Simulation summary

compound & symmetry & theory & result & observed \\
\hline
orthorhombic Sc$_2$PbSe$_4$ & Pnma & r2SCAN+rVV10 & electron density-of-states effective mass 1.2 m_0; conduction band effective density of states N$_c$ at 300 K 3.1e+19 cm^-3; ΔE to next CB 0.00 eV; effective mass of holes 0.99 m_0; density of states effective mass of holes 1.1 m_0; N$_v$ at 300 K 3e+19 cm^-3 & - \\
LaSmCr2O8 & I-4m2 & r2SCAN+U & electron density-of-states effective mass 6.2 m_0; conduction band effective density of states N$_c$ at 300 K 3.9e+20 cm^-3; spacing of the two lowest conduction bands in the spin channel of the CBM 0.78 eV; separation between E$_c$↑ and E$_c$↓ 0.04 eV; effective mass of holes 4.2 m_0; density of states effective mass of holes 2.5 m_0 & - \\
orthorhombic Ru$_4$ZrSi$_2$ & Pnma & r2SCAN & density of states at the Fermi level 0.22 per eV per atom & - \\
monoclinic AgPd$_3$Te & P2$_1$/m & r2SCAN & closest Pd–Te contact distance 2.69 Å; closest Pd–Ag contact distance 2.78 Å & - \\
orthorhombic ordered Mg$_{0.5}$Zn$_{0.5}$Te & Pmn2$_1$ & r2SCAN+rVV10 & enthalpy of formation -0.76 eV/atom & - \\
rhombohedral SnS (tin(II) sulfide) & R3m & r2SCAN+rVV10 & energy above the convex hull 88 meV/atom; crystal binding energy relative to isolated atoms 3.70 eV/atom; crystallographic density D$_x$ 5.10 g/cm^3; energy of formation including the spin-orbit interaction -0.423 eV/atom & SnS (Pnma): cohesive energy = 682 kJ/mol, or 3.53 eV per atom (heats of formation), density = 5.08 g/cm³ (288 to 298 K), formation enthalpy = -25 kcal/mol, or -0.542 eV/atom (298 K) \\
hexagonal VHfCAs & P6$_3$mc & r2SCAN & closest V–C contact distance 2.14 Å; closest Hf–C contact distance 2.26 Å; closest V–As contact distance 2.52 Å & - \\
monoclinic WCa$_2$K$_3$O$_6$ & C2/m & r2SCAN+U & electron density-of-states effective mass 3.5 m_0; conduction band effective density of states N$_c$ at 300 K 1.7e+20 cm^-3; spacing of the two lowest conduction bands in the spin channel of the CBM 0.14 eV; density of states effective mass of holes 24 m_0; N$_v$ at 300 K 2.9e+21 cm^-3; splitting between the top valence band and the next same-spin band 2.22 eV & - \\
BaMn(SO4)2 & R-3 & r2SCAN+U & bulk modulus 58 GPa & - \\
tetragonal In$_2$CuLiSe$_4$ & I-4 & r2SCAN+rVV10 & enthalpy of formation -0.78 eV/atom & - \\
tetragonal GaNi$_2$LaSb & P4/nmm & r2SCAN & absorptive part of the interband relative permittivity at 3 eV 9.0; absorptive part of the interband relative permittivity at 5 eV 8.4 & - \\
Hf2PdZn3 & Fmmm & r2SCAN & n(Hf 5d) per atom summed over filled states 3.4; centre of gravity of the occupied Hf 5d states with respect to the Fermi energy -2.29 eV; n(Pd 4d) per atom summed over filled states 9.3; centre of gravity of the occupied Pd 4d states with respect to the Fermi energy -3.67 eV; n(Zn 3d) per atom summed over filled states 9.9; centre of gravity of the occupied Zn 3d states with respect to the Fermi energy -7.45 eV & - \\